Computed values

| Crystal | Symmetry | Case | Functional | Remark | Result |
|---|---|---|---|---|---|
| exchange reaction RhF6(g) + SiCl4(g) → RhClF5(g) + SiCl3F(g) | - | - | PW6B95-D3(BJ)//ωB97X-D3(BJ) | not checked against measurements | 298 K reaction enthalpy -98.1 kJ/mol |
| P in place of Ru at the Σ = 7 (321) symmetric tilt grain boundary (tilt axis [-111]) in CsCl-type RuAl | - | solute swapped for a Ru atom 1.2 Å from the plane of the boundary, one per 1.00 nm² of boundary area | r2SCAN | not checked against measurements | bulk-to-segregation-site energy difference for the solute, substitutional in bulk RuAl as reference (negative = exothermic segregation) -1.10 eV |
| MnCl2(10-14) surface | - | reaction Mn* + 2 Cl* + CH3OH(g) → Mn vacancy + MnCl(OCH3)(g) + HCl(g) at a top Mn atom (originally bonded to 5 Cl), 1.58 nm² surface cell | ωB97M-V//r²SCAN+rVV10 | r2SCAN+rVV10 missed its lab check on which materials etch | overall energy of reaction per atom etched 3.99 eV |
| gas-phase reaction Ru(dmpd)2 + Si(OH)(NH2)3 → Ru(OSi(NH2)3)(dmpd) + Hdmpd | - | second reactant: a molecular model of a silanol on nitride; surface modeled: silicon nitride; Hdmpd: 2,4-dimethyl-1,3-pentadiene, dmpd: 2,4-dimethylpentadienyl | transition-state theory with Eckart tunneling on PBE0-D3(BJ)//ωB97X-D3(BJ) | not checked against measurements | log10 of the high-pressure-limit rate constant (cm³ molecule⁻¹ s⁻¹) at 100 °C -23.9; log10 of the high-pressure-limit rate constant (cm³ molecule⁻¹ s⁻¹) at 200 °C -22.3; log10 of the high-pressure-limit rate constant (cm³ molecule⁻¹ s⁻¹) at 300 °C -21.2; log10 of the high-pressure-limit rate constant (cm³ molecule⁻¹ s⁻¹) at 400 °C -20.5 |
| Ga-Zn-O in the amorphous phase (Ga:Zn at. ratio 1:5) | - | O atom (bonded to 4 Zn at 1.95 to 2.14 Å), pristine structure from quench run 5 | LAK on r²SCAN geometries | such values missed their lab check; a learned potential made the glass | ¹⁷O quadrupole coupling constant (C_Q) 1.52 MHz |
| bare MgO(100) | - | ordered monolayer of the sulfonic acid C8H18O3S (R-SO3H → RSO3* + H*, R = octyl, H* on a surface anion), 4.55 molecules per nm², 2 per cell | rev-vdW-DF2 | this kind of calculation missed its lab check; such tilts were far too large | average cant angle of the tails, measured from the surface normal 38.5 deg |
| reaction Rh(Me-amd)(CO)2* → Rh(Me-amd)(CO)* + CO* on Rh(111) precovered with 10.2 Si per nm² | - | 1.57 nm² cell, Me-amd: N,N'-dimethylacetamidinate | rev-vdW-DF2 | this method missed its lab check on clean surfaces' barriers; the barrier may be too high, as the path starts above the reactants' lowest state | transition-state energy relative to the gas-phase reactant -2.51 eV |
| Ga-Zn-O in the amorphous phase (Ga:Zn at. ratio 1:2) | - | O atom (bonded to 2 Ga and 2 Zn; 2.58 Å from the defect) at interstitial H (charge -1; as H on metal; nearest metals Zn at 1.6 Å, Zn at 1.7 Å, Ga at 2.7 Å, Zn at 3.0 Å and Ga at 3.5 Å) | HSE06 on r²SCAN geometries | such values missed their lab check; a learned potential made the glass; usually not the lowest form at this charge; includes a lasting rearrangement of the glass | ¹⁷O quadrupole coupling constant (C_Q) -2.20 MHz |
| amorphous In2O3 | - | In atom (bonded to 6 O at 2.12 to 2.26 Å), defect-free, quenched sample 6 | LAK on r²SCAN geometries | such values missed their lab check, which had only other elements; a learned potential made the glass | indium-115 quadrupolar coupling C_Q 168 MHz |
| GaAs (F-43m) with Ti on 3.12% of the Ga sites (6.9×10²⁰ cm⁻³) | - | periodic array of neutral dopants, at the undoped r2SCAN lattice, site symmetry -42m, no spin-orbit coupling | r2SCAN | not checked against measurements; another form is close in energy, and other methods may prefer it | calculated centre of the lowest majority-spin Ti d defect level in the gap relative to the valence-band edge 0.52 eV; calculated bottom of the lowest majority-spin Ti d level in the gap (above the valence band edge) 0.46 eV; calculated top of the lowest in-gap Ti d level in the majority-spin channel, above the VBM 0.54 eV; filling of the lowest majority-spin Ti d level in the gap 100 %; share on Ti of the lowest majority-spin Ti d level in the gap 80 % |
| aqueous oxidation of the Si-H bond of SiH2(CH3)-H (a cluster model of hydrogen-rich SiC or SiCO) by peracetic acid | - | stepwise oxidative pathway, 1 M etchant, 3 added explicit waters | ωB97M-V/C-PCM//B3LYP-D4 | this method missed its lab check; the change with temperature is unreliable | log10 of the per-bond transition state theory rate in s⁻¹ at 80 °C in 1 M etchant -11.3 |
| β-silicon nitride | - | Ge dopant on a Si site complexed with a Ge dopant on a Si site, total spin moment of 0 μB in the 0 charge state and 1 μB in the -1 charge state | r2SCAN | one charge is never the lowest (negative U); the pair isn't bound at some charges; from an extrapolated curve; such barriers missed their lab check, and real ones can be far lower | ΔEb for electron capture, q = 0 (classical, from potential energy curves along the configuration coordinate) 0.28 eV; Marcus barrier for electron capture in charge state 0 0.29 eV; hole capture barrier from Marcus theory (initial charge state -1) 1.87 eV |
| bare θ-TaN(0001), ending in Ta | - | ordered monolayer of the carboxylic acid C13H26O2 (R-COOH → RCOO* + ½ H2, R = dodecyl), 5.38 molecules per nm², 2 per cell | optB88-vdW on rev-vdW-DF2 geometries | not checked against measurements; the uncoated surface has a lower, rebuilt form; a carboxylate has bent over, and binds through its carbon too | SAM formation energy per molecule vs the unfunctionalized surface and gas-phase precursor (negative if exothermic) -4.21 eV |
| diamond cubic Si | Fd-3m | Ga on Si's site next to interstitial Cr, net spin 4 μB at charge +1 and 5 μB at charge 0 | HSE06 | - | mass-weighted displacement ΔQ between charge states +1 and 0 1.22 amu^½ Å; largest atom displacement on changing charge state, +1/0 0.08 Å |
| transition state for the gas-phase ligand-exchange reaction SiF2(CH3)2 + Al(CH3)3 → SiF(CH3)3 + Al(CH3)2F | - | singlet reaction channel | ωB97X-D3(BJ) | - | incipient Al–F bond distance 1.84 Å; Mayer bond order (MBO) of the Al–F bond being formed 0.50 |
| HfB2 | P6/mmm | Os on Hf's site, rich limits set by the pure elements or spontaneous vacancies, ignoring other compounds | r2SCAN | not checked against measurements; may not be converged with the cell's size | solution energy of Os under Hf-rich conditions, relative to bulk Os 5.50 eV; solution energy of Os under B-rich conditions, relative to bulk Os 2.29 eV |